Fe4 La1 O12 Sr3 (Im-3m, no. 229)
functional: r2SCAN+U
states at the Fermi level per eV per atom of its element (Sr 4d): 0.001
states at the Fermi level per eV per atom of its element (La 5d): 0.002
states at the Fermi level per eV per atom of its element (La 4f): 0.002
states at the Fermi level per eV per atom of its element (Fe 3d): 0.13
states at the Fermi level per eV per atom of its element (O 2p): 0.14

Co2 Fe1 Ta2 Ti5 (P4/mbm, no. 127)
functional: DFT-r2SCAN
states at the Fermi level per eV per atom of its element (Ti 3d): 0.76
states at the Fermi level per eV per atom of its element (Ta 5d): 1.26
states at the Fermi level per eV per atom of its element (Fe 3d): 0.57
states at the Fermi level per eV per atom of its element (Co 3d): 0.44

Ag4 Ga2 Zn5 (P2/m, no. 10)
functional: DFT-r2SCAN
states at the Fermi level per eV per atom of its element (Ag 4d): 0.043
states at the Fermi level per eV per atom of its element (Zn 3d): 0.005
states at the Fermi level per eV per atom of its element (Ga 4s): 0.079
states at the Fermi level per eV per atom of its element (Ga 4p): 0.31

Ge2 Ir3 P2 (P21/c, no. 14)
functional: DFT-r2SCAN
states at the Fermi level per eV per atom of its element (Ir 5d): 0.36
states at the Fermi level per eV per atom of its element (Ge 4s): 0.031
states at the Fermi level per eV per atom of its element (Ge 4p): 0.26
states at the Fermi level per eV per atom of its element (P 3p): 0.27

CuAl2-type Cr2B
functional: DFT-r2SCAN
states at the Fermi level per eV per atom of its element (Cr 3d): 0.98
states at the Fermi level per eV per atom of its element (B 2p): 0.064

Ca1 Ga2 Ni4 Y2 (C2/m, no. 12)
functional: DFT-r2SCAN
states at the Fermi level per eV per atom of its element (Ca 3d): 0.24
states at the Fermi level per eV per atom of its element (Y 4d): 0.71
states at the Fermi level per eV per atom of its element (Ni 3d): 0.54
states at the Fermi level per eV per atom of its element (Ga 4s): 0.035
states at the Fermi level per eV per atom of its element (Ga 4p): 0.49

Zr4FeIr (I422)
functional: DFT-r2SCAN
states at the Fermi level per eV per atom of its element (Zr 4d): 0.75
states at the Fermi level per eV per atom of its element (Fe 3d): 0.68
states at the Fermi level per eV per atom of its element (Ir 5d): 0.24

MnAl5 (I4/mcm)
functional: DFT-r2SCAN
states at the Fermi level per eV per atom of its element (Mn 3d): 0.84
states at the Fermi level per eV per atom of its element (Al 3p): 0.30

Al2 Cu4 Hf1 Sr1 (P-6m2, no. 187)
functional: DFT-r2SCAN
states at the Fermi level per eV per atom of its element (Sr 4d): 0.52
states at the Fermi level per eV per atom of its element (Hf 5d): 0.78
states at the Fermi level per eV per atom of its element (Cu 3d): 0.077
states at the Fermi level per eV per atom of its element (Al 3p): 0.36

Cu5Sb2 (Ibam)
functional: DFT-r2SCAN
states at the Fermi level per eV per atom of its element (Cu 3d): 0.098
states at the Fermi level per eV per atom of its element (Sb 5s): 0.065
states at the Fermi level per eV per atom of its element (Sb 5p): 0.49

Ga1 Pd8 Te2 (C2/m, no. 12)
functional: DFT-r2SCAN
states at the Fermi level per eV per atom of its element (Pd 4d): 0.28
states at the Fermi level per eV per atom of its element (Ga 4s): 0.072
states at the Fermi level per eV per atom of its element (Ga 4p): 0.28
states at the Fermi level per eV per atom of its element (Te 5s): 0.050
states at the Fermi level per eV per atom of its element (Te 5p): 0.49

Al8 Co4 Sr1 (I4/mmm, no. 139)
functional: DFT-r2SCAN
states at the Fermi level per eV per atom of its element (Sr 4d): 0.32
states at the Fermi level per eV per atom of its element (Co 3d): 0.78
states at the Fermi level per eV per atom of its element (Al 3p): 0.19

Ag2 Ba2 Sr3 (C2/m, no. 12)
functional: DFT-r2SCAN
states at the Fermi level per eV per atom of its element (Ba 5d): 0.95
states at the Fermi level per eV per atom of its element (Sr 4d): 0.65
states at the Fermi level per eV per atom of its element (Ag 4d): 0.020

In1 Ir4 La2 Sb3 (P-4m2, no. 115)
functional: DFT-r2SCAN
states at the Fermi level per eV per atom of its element (Sb 5p): 0.28

Ba2MgAu3As4 (P-4m2)
functional: DFT-r2SCAN
states at the Fermi level per eV per atom of its element (Ba 5d): 0.11
states at the Fermi level per eV per atom of its element (Au 5d): 0.11
states at the Fermi level per eV per atom of its element (As 4s): 0.020
states at the Fermi level per eV per atom of its element (As 4p): 0.29

Ca2 Cu1 Pd1 Sb2 (P-6m2, no. 187)
functional: DFT-r2SCAN
states at the Fermi level per eV per atom of its element (Ca 3d): 0.14
states at the Fermi level per eV per atom of its element (Pd 4d): 0.33
states at the Fermi level per eV per atom of its element (Cu 3d): 0.099
states at the Fermi level per eV per atom of its element (Sb 5s): 0.011
states at the Fermi level per eV per atom of its element (Sb 5p): 0.42

CoPd2S2 (Ibam)
functional: DFT-r2SCAN
states at the Fermi level per eV per atom of its element (Co 3d): 0.81
states at the Fermi level per eV per atom of its element (Pd 4d): 0.38
states at the Fermi level per eV per atom of its element (S 3p): 0.32

Ca1 Ir8 Sr3 (R3m, no. 160)
functional: DFT-r2SCAN
states at the Fermi level per eV per atom of its element (Sr 4d): 0.089
states at the Fermi level per eV per atom of its element (Ca 3d): 0.079
states at the Fermi level per eV per atom of its element (Ir 5d): 0.86

Bi1 La1 Sb1 (Cmce, no. 64)
functional: r2SCAN+rVV10
states at the Fermi level per eV per atom of its element (La 5d): 0.14
states at the Fermi level per eV per atom of its element (La 4f): 0.054
states at the Fermi level per eV per atom of its element (Bi 6s): 0.026
states at the Fermi level per eV per atom of its element (Bi 6p): 0.25
states at the Fermi level per eV per atom of its element (Sb 5s): 0.003
states at the Fermi level per eV per atom of its element (Sb 5p): 0.28

Ir1 La4 Sn2 (C2/m, no. 12)
functional: DFT-r2SCAN
states at the Fermi level per eV per atom of its element (La 5d): 1.11
states at the Fermi level per eV per atom of its element (La 4f): 0.096
states at the Fermi level per eV per atom of its element (Ir 5d): 0.16
states at the Fermi level per eV per atom of its element (Sn 5s): 0.029
states at the Fermi level per eV per atom of its element (Sn 5p): 0.33

Ca1 La1 Mg2 (P4/mmm, no. 123)
functional: DFT-r2SCAN
states at the Fermi level per eV per atom of its element (Ca 3d): 0.73
states at the Fermi level per eV per atom of its element (La 5d): 1.28
states at the Fermi level per eV per atom of its element (La 4f): 0.18

Co3 Ga3 V2 (Immm, no. 71)
functional: DFT-r2SCAN
states at the Fermi level per eV per atom of its element (V 3d): 0.66
states at the Fermi level per eV per atom of its element (Co 3d): 0.41
states at the Fermi level per eV per atom of its element (Ga 4s): 0.015
states at the Fermi level per eV per atom of its element (Ga 4p): 0.098

Hf3 Nb1 O1 (Pm-3m, no. 221)
functional: DFT-r2SCAN
states at the Fermi level per eV per atom of its element (Hf 5d): 0.41
states at the Fermi level per eV per atom of its element (Nb 4d): 0.73
states at the Fermi level per eV per atom of its element (O 2p): 0.024

Hf6ZrTi2 (P6/mmm)
functional: DFT-r2SCAN
states at the Fermi level per eV per atom of its element (Hf 5d): 0.56
states at the Fermi level per eV per atom of its element (Zr 4d): 0.61
states at the Fermi level per eV per atom of its element (Ti 3d): 0.72

Ge1 Pr1 Rh1 (Pnma, no. 62)
functional: DFT-r2SCAN
states at the Fermi level per eV per atom of its element (Pr 5d): 0.61
states at the Fermi level per eV per atom of its element (Rh 4d): 0.62
states at the Fermi level per eV per atom of its element (Ge 4s): 0.035
states at the Fermi level per eV per atom of its element (Ge 4p): 0.61

Ca2 Ir1 Pt3 Sn4 (P-4m2, no. 115)
functional: DFT-r2SCAN
states at the Fermi level per eV per atom of its element (Ca 3d): 0.29
states at the Fermi level per eV per atom of its element (Ir 5d): 0.49
states at the Fermi level per eV per atom of its element (Pt 5d): 0.22
states at the Fermi level per eV per atom of its element (Sn 5s): 0.034
states at the Fermi level per eV per atom of its element (Sn 5p): 0.34

Sc2NiGa8 (P4/mmm)
functional: DFT-r2SCAN
states at the Fermi level per eV per atom of its element (Sc 3d): 0.41
states at the Fermi level per eV per atom of its element (Ni 3d): 0.30
states at the Fermi level per eV per atom of its element (Ga 4s): 0.072
states at the Fermi level per eV per atom of its element (Ga 4p): 0.17

Ba3 In2 O9 Os1 (Immm, no. 71)
functional: DFT-r2SCAN
states at the Fermi level per eV per atom of its element (Ba 5d): 0.058
states at the Fermi level per eV per atom of its element (In 5s): 0.001
states at the Fermi level per eV per atom of its element (In 5p): 0.014
states at the Fermi level per eV per atom of its element (Os 5d): 2.27
states at the Fermi level per eV per atom of its element (O 2p): 0.28

Pd4 Sc2 Sn3 (P-3m1, no. 164)
functional: DFT-r2SCAN
states at the Fermi level per eV per atom of its element (Sc 3d): 0.72
states at the Fermi level per eV per atom of its element (Pd 4d): 0.21
states at the Fermi level per eV per atom of its element (Sn 5s): 0.055
states at the Fermi level per eV per atom of its element (Sn 5p): 0.36

Pt1 Rh1 Sr2 Zn6 (Fm-3m, no. 225)
functional: DFT-r2SCAN
states at the Fermi level per eV per atom of its element (Sr 4d): 0.53
states at the Fermi level per eV per atom of its element (Rh 4d): 0.29
states at the Fermi level per eV per atom of its element (Pt 5d): 0.14
states at the Fermi level per eV per atom of its element (Zn 3d): 0.004

Nb1 Ta1 Ti3 (C2/m, no. 12)
functional: DFT-r2SCAN
states at the Fermi level per eV per atom of its element (Ti 3d): 1.16
states at the Fermi level per eV per atom of its element (Ta 5d): 0.83
states at the Fermi level per eV per atom of its element (Nb 4d): 0.84

O2 Sc2 Te1 (P63/mmc, no. 194)
functional: DFT-r2SCAN
states at the Fermi level per eV per atom of its element (Sc 3d): 0.028
states at the Fermi level per eV per atom of its element (O 2p): 0.002
states at the Fermi level per eV per atom of its element (Te 5s): 0.001
states at the Fermi level per eV per atom of its element (Te 5p): 0.020